Calculated properties

GGA-PBEsol run on RhTe₂ (Pnma, No. 62) finished: lowest plasma frequency of any direction = 1.48 eV, highest plasma frequency of any direction = 3.13 eV, plasma frequency along a = 3.13 eV, plasma frequency along b = 2.07 eV, plasma frequency along c = 1.48 eV, root-mean-square Fermi velocity = 3.52 10⁵ m/s
r2SCAN+rVV10 run on ScSbTe₃ (Pnma, No. 62) finished: shear modulus = 15 GPa, Young's modulus = 37 GPa
r²SCAN run on La4O2NTe2F (C222) finished: density = 6.36 g/cm³, energy above competing phases = 6 meV/atom, cohesive energy = 6.13 eV/atom
r²SCAN run on Lu₅Pb₃Ge (C2/m, No. 12) finished: volume = 26.4 Å³ per atom
r2SCAN+U run on Tl₃MoBrF₅ (Cm, No. 8) finished: bulk modulus = 27 GPa
r2SCAN+rVV10 run on LiGe₃N₄ (Aea2, No. 41) finished: magnetic moment = 0.00 μB per atom
phonons alone in PBEsol, with the spins held in order, at 300 K run on Fe₃Cu (Fm-3m, No. 225) finished: phonon-limited resistivity at 300 K = 9.47 μΩ cm, phonon-limited mean free path of electrons at 300 K = 19.8 nm
r2SCAN+U run on PbBiFeTiO₆ (R3, No. 146) finished: density = 8.16 g/cm³, energy above competing phases = 36 meV/atom
r²SCAN run on B2O3 (I213) finished: shear modulus = 1 GPa, Young's modulus = 1 GPa; vs lab value: B2O3 (amorphous): shear modulus = 6.4 GPa (solid-like (unrelaxed) modulus of the glass); B2O3 (amorphous, glass): Young's modulus = 17.4 GPa (ultrasonic)
r2SCAN+rVV10 run on Sr14Ge11N6 (Pmmn), (001) surface, another cut finished: work function = 3.05 eV
r2SCAN, for the best-conducting or the mean polarisation run on Nb₂MoC₂Cl₂ (R-3m, No. 166) (remark: above a zero of ε1 at 0.52 eV that is too damped to count) finished: energy of the lowest plasmon for the best-conducting or the mean polarisation = 10.77 eV
perturbation theory (r2SCAN) run on Zn2BiSb3 (P21/c) finished: electronic permittivity, as AMSET was given it = 15.9
r2SCAN+U run on MoBO3 (P6322) finished: volume = 10.3 Å³ per atom
r2SCAN+DMFT at 600 K with no U on the anions, paramagnetic, from the conductivity under 0.5 eV run on ScTi₂N₃ (Immm, No. 71), double counting: following, bands: r2scan, kelvin: 600, wavelength: 633 finished: plasma energy of the conductivity under 0.5 eV by DMFT = 5.95 eV
r²SCAN run on CoNi₃Be₅ (Cmmm, No. 65) finished: shear modulus = 134 GPa, Young's modulus = 327 GPa
r2SCANh run on K₂TiCdSi₂ (P-4m2, No. 115) finished: magnetic moment = 0.00 μB per atom
the Bethe-Salpeter equation (on r2SCAN's bands) run on BaTiTeO₆ (Pmc2₁, No. 26) finished: binding energy of the lowest singlet exciton by the Bethe-Salpeter equation = 0.569 eV, height of the first bright exciton above the lowest singlet = 391 meV, separation of the lowest singlet from the first that isn't dark = 30 meV, total oscillator strength of the first bright exciton = 0.77 per nm³, best-polarised oscillator strength of the first bright exciton = 2.3 per nm³, height of the lowest singlet exciton above the lowest triplet = 27.2 meV
r²SCAN run on CoNiGa₈(110) (P4/mmm, No. 123), no spin finished: surface energy = 0.89 J/m²
SCAN run on NaRuO₂ (C2/m, No. 12) (remark: the magnetic order is undecided) finished: largest atomic moment = 0.64 μB, magnetisation = 0.27 T, size of the spin polarisation at Fermi level = 100 %
r²SCAN run on R-Nb₂O₅ finished: formation energy = -2.88 eV per atom; vs lab value: Nb2O5 (phase not stated): formation enthalpy = -1901 kJ/mol, or -2.815 eV/atom (298 K)
r²SCAN run on TiV₂N₃(01-15) (R-3m, No. 166) finished: work function = 3.89 eV
r²SCAN run on NbBeB (P6₃/mmc, No. 194) finished: magnetic moment = 0.00 μB per atom
r2SCAN+DMFT at 600 K with a fixed double counting run on LaCoGe (P-62m, No. 189), double counting: fixed, bands: r2scan, kelvin: 600 finished: resistivity's change with a tenth of the assumed scattering rate = 19 %, paramagnet's power factor at 600 K by DMFT = 0.0 μW/(cm K²), paramagnet's electronic thermal conductivity at 600 K by DMFT = 4.9 W/(m K)
r2SCAN+rVV10, from the Fermi surface run on Sc₄Pd (I4/mmm, No. 139) finished: mean plasma frequency = 2.60 eV